NaNb3N4 (P-3m1), (01-12) surface
functional: r2SCAN meta-GGA
surface energy: 1.3 J/m²

WAl<sub>3</sub>(51-2) (C2/m, no. 12)
functional: r2SCAN meta-GGA
work function: 4.5 eV

La2TaVO6 (P21/c), (010) surface
functional: r2SCAN meta-GGA
ionization potential: 3.8 eV

ZrTiN<sub>2</sub>(10-12) (P6<sub>3</sub>/mmc, no. 194)
functional: r2SCAN meta-GGA
surface energy: 1.9 J/m²